At the r2SCAN-L level, tetragonal AuAgSn4 (P4/mmm) (remark: doubtful: it includes the strain energy of another functional's geometry) shows an energy relative to the Imma structure of 6.09 meV/atom.